| Crystal | Symmetry | System | Method | Remark | Result | measured |
|---|---|---|---|---|---|---|
| orthorhombic barium strontium cerium oxide (BaSrCeO₄) | Pnma | (001)-oriented surface | r2SCAN | - | surface energy γ 0.6 J/m² | - |
| Sn16OTe15 | Im-3m | - | HSEsol | - | crystallographic density Dx 6.68 g/cc; E_hull (compound itself excluded from the hull) 99 meV atom⁻¹ | - |
| trigonal Zr₂AsO₂ | P-3m1 | - | r2SCAN | - | shear modulus 53 GPa; modulus of elasticity 144 GPa | - |
| monoclinic scandium zirconium oxide (Sc₃ZrO₆) | P2₁/m | - | r2SCAN | - | crystallographic density Dx 4.83 g/cc; E_hull (compound itself excluded from the hull) 70 meV atom⁻¹; cohesion energy 7.16 eV per atom; DOS at EF 0.06 per eV per atom | - |
| rhombohedral Zr₆SiBr₁₂ | R-3 | (11-20)-oriented surface | r2SCAN+rVV10 | - | surface energy γ 0.3 J/m² | - |
| orthorhombic Sc-Ti-Al compound ScTi₂Al₃ | Cmmm | - | the RPA on a set of vacancies (on r2SCAN's orbitals, as a correction to PBEsol) | - | RPA-corrected average energy of a set of vacancies 1.58 eV | - |
| β-Sn | I41/amd | - | r2SCAN+rVV10 | - | shear modulus 26 GPa; modulus of elasticity 69 GPa | shear modulus = 20 GPa, Young's modulus = 54.3 GPa (tetragonal, polycrystal) |
| hexagonal aluminum titanium nitride (Al₂TiN₂) | P-6m2 | - | r2SCAN | - | formation enthalpy -1.2 eV per atom | - |
| orthorhombic hafnium zinc nitride (Hf₂ZnN) | Cmcm | (011)-oriented surface | r2SCAN | - | work function 3.8 eV | - |
| monoclinic magnesium zinc chloride (MgZn₂Cl₆) | C2/c | (110)-oriented surface | r2SCAN+rVV10 | - | surface energy γ 0.2 J/m² | - |
| rhombohedral Ca₈Ga₁₂O₂₅(O₂) | R3m | - | HSE06 | - | calculated smallest direct gap 4.50 eV; calculated band gap with SOC 4.46 eV; crystallographic density Dx 3.57 g/cc; E_hull (compound itself excluded from the hull) 31 meV atom⁻¹ | - |
| hexagonal magnesium bismuth nitride (Mg₃BiN) | P6₃/mmc | - | HSE06 | - | calculated bandgap 0.1 eV | - |
| triclinic calcium nickel vanadium oxide (CaNiVO₅) | P-1 | - | r2SCAN+U | - | crystallographic density Dx 4.04 g/cc; DOS at EF 0.06 per eV per atom | - |
| monoclinic lead yttrium fluoride (PbY₂F₈) | C2/m | (110)-oriented surface | band alignment in G0W0 (on r2SCAN's bands) | edges about 1.0 eV deeper on a face of like energy | ionisation potential of the most stable crystal face from one-shot GW 9.97 eV; EA (G0W0, most stable surface) 0.80 eV | - |
| hexagonal platinum tungsten nitride (PtW₂N₃) | P-6m2 | (0001)-oriented surface | r2SCAN | - | surface energy γ 2.6 J/m² | - |
| beta-NaAlO₂ | - | (010)-oriented surface | r2SCAN | - | surface energy γ 1.6 J/m² | - |